First-principles data

1. orthorhombic SnIn₂GeP₄ (space group Fmm2), +1.5% biaxial strain in the (001) plane: DFT-PBEsol calculated band gap 0.0 eV
2. orthorhombic Rb₂Cu₂STe (space group Amm2), +3% uniaxial strain along [010]: DFT-r2SCAN energy relative to the unstrained cell 1.619 meV/atom, uniaxial stress, positive in tension 0.552 GPa
3. tetragonal MoRh₃Al₂ (space group P4/mmm), +0.75% uniaxial strain along [001]: DFT-r2SCAN mean transverse strain -0.232 %
4. hexagonal Hg₂NCl (space group P6₃/mmc): DFT-PBEsol elastic Debye temperature 133.6 K
5. orthorhombic Ca₂CdPBi (space group Cmc2₁), -1.5% uniaxial strain along [100]: DFT-r2SCAN energy relative to the unstrained cell 1.760 meV/atom, uniaxial stress, positive in tension -1.321 GPa
6. hexagonal Zr₃ReAl₃Si₂ (space group P-62m), +3% uniaxial strain along [0001]: vdW-DF3-opt2 calculated band gap 0.0 eV
7. rhombohedral Sb₂Al₅P₄As₃ (space group R3m): DFT-PBEsol volume 24 Å³/atom
8. tetragonal Ba₂AgCd₄Al₃ (space group P-4m2): BEEF-vdW density of states within about 0.2 eV of the Fermi level 0.553 states/eV per atom
9. monoclinic MnBPb (space group P2₁/m), spins parallel: DFT-r2SCAN (remark: doubtful) volume 18 Å³/atom
10. Na2Se5 (space group C2/m): DFT-PBEsol bulk modulus 29 GPa
11. hexagonal Pd₅Ni (space group P-62m): MACE-MPA-0 (machine-learned potential) volume 15 Å³/atom
12. GeH4 (space group I-43m): MACE-MPA-0+D3(BJ) (machine-learned potential) energy of formation 0.0 eV/atom
13. monoclinic Sc₂Fe₂CoAl (space group C2/m), +1% biaxial strain in the (100) plane: SevenNet-l3i5 (machine-learned potential) volume 15 Å³/atom
14. triclinic C₈H₇BrSe₂ (space group P-1): r2SCAN+D3(BJ)-ATM mean electron mass 2.32 m_e
15. tetragonal FrRb₂SbTe₄ (space group I-42m): DFT-r2SCAN energy of formation -0.8 eV/atom
16. orthorhombic Fe₂TlTe₃ (space group Cmcm), spins up-up-down-down: DFT-r2SCAN density of states within about 0.4 eV of the Fermi level 0.433 states/eV per atom, largest spin moment on one atom 2.574 μB
17. orthorhombic Ag₂In₂GaSn₃ (space group C222), +2% biaxial strain in the (100) plane, other dimensions held: v2-sregTM (remark: doubtful) density of states within about 0.2 eV of the Fermi level 0.352 states/eV per atom
18. hexagonal Mo₃VS₈ (space group P-6m2), -0.75% biaxial strain in the (0001) plane: vdW-DF2 volume 20 Å³/atom
19. ZrMo3 (space group Fm-3m), on the lattice of TiMo3: DFT-PBEsol elastic constant C44 80.62 GPa, Poisson's ratio (Hill average) 0.346, longitudinal speed of sound in a polycrystal 6.459 km/s, transverse speed of sound in a polycrystal 3.131 km/s, elastic Debye temperature 422.7 K
20. tetragonal CrMoN₂ (space group P4/mmm), at 9 GPa: HSE03 (remark: doubtful) calculated band gap 0.0 eV
21. tetragonal MgB₂GeN₄ (space group I-42m): SG4 mean electron mass 0.58 m_e
22. Sr3MoO6 (space group C2/m), at 5 GPa: evGW@r2SCAN calculated band gap 4.6 eV
23. tetragonal Co₄Pt₅In (space group P4/mmm): DFT (LDA) energy of formation -0.1 eV/atom
24. trigonal Ti₂N₂S (space group P-3m1): DFT-PBEsol density of states within about 0.2 eV of the Fermi level 0.058 states/eV per atom, shear modulus (Hill average) 85.83 GPa, Young's modulus (Hill average) 222.6 GPa, elastic constant C11 295.4 GPa, elastic constant C12 154.7 GPa, elastic constant C13 113.1 GPa
25. monoclinic Mg₆Co₄ZnCdSi₄ (space group Cm): DFT-PBEsol energy of formation -0.3 eV/atom
26. orthorhombic Rb₂PbS₂ (space group Ibam): HSE12 calculated band gap 2.3 eV
27. monoclinic PbTi₃O₇ (space group P2₁/m), -1% uniaxial strain along [100]: PET-MAD-S 1.6 (machine-learned potential) volume 12 Å³/atom
28. Cu3AsS4 (space group Pmm2): DFT-r2SCAN density of states within about 0.4 eV of the Fermi level 0.477 states/eV per atom, energy relative to the I-42m order 81.19 meV/atom
29. tetragonal MgFeO₂ (space group P4/mmm): TM calculated band gap 0.0 eV
30. tetragonal Sc₅AgAu₄ (space group P4/mmm): PET-OMat-S (machine-learned potential) lowest optical phonon at the zone centre (negative if imaginary) 36.73 cm⁻¹
31. trigonal In₂GaSe₂S (space group P3m1), at 1 GPa: HSE06+D3 (remark: doubtful: the cell may not be fully relaxed) calculated band gap 1.4 eV
32. 1T-vanadium(IV) sulfide: DFT (LDA) density of states within about 0.2 eV of the Fermi level 0.652 states/eV per atom, mean Fermi velocity 3.590 10⁵ m/s, shear modulus (Hill average) 51.91 GPa, Young's modulus (Hill average) 123.9 GPa, elastic constant C11 225.3 GPa, elastic constant C12 42.33 GPa